DFT results

[r2SCAN + Kubo-Greenwood on PBEsol geometries] amorphous phase of Ru36Al54C10, melt-quench model, fixed atomic positions (remark: this method missed its lab check on glasses; the true value may be far higher, owing to localization; some light atoms bonded to each other; not fully relaxed; a learned potential made the glass): residual resistivity ρ0 = 405 uOhm cm
[r2SCAN + Kubo-Greenwood on PBEsol geometries] RhAl [Pm-3m], randomly placed Ti atoms on Al sites, 6.1 per 100 lattice sites, or 12% of the Al sites, atoms at rest, averaged over directions (remark: the extrapolation to zero broadening is over 20% unsure): residual resistivity ρ0 = 72.6 uOhm cm, residual electrical resistivity normalized by defect concentration = 12 μΩ cm per % of sites
[LDA + Kubo-Greenwood on PBEsol geometries] Mo [Im-3m], randomly placed Re atoms on Mo sites, concentration of 25.0 per 100 host sites, no thermal vibrations, isotropic average (remark: spin-orbit coupling, which is left out, would probably raise it): residual resistivity ρ0 = 5.2 uOhm cm, residual electrical resistivity normalized by defect concentration = 0.21 μΩ cm per % of sites
[r2SCAN + Kubo-Greenwood on PBEsol geometries] Ta2N [P-3m1], randomly placed Cu atoms on Ta sites, 12.1 per 100 lattice sites, or 18% of the Ta sites, atoms at rest, averaged over directions: residual resistivity ρ0 = 200 uOhm cm, residual electrical resistivity normalized by defect concentration = 16 μΩ cm per % of sites